According to MACE-MPA-0 (machine-learned potential), tetragonal Mg5PdIn (P4/mmm, #123) has a formation energy of -0.27 eV per atom.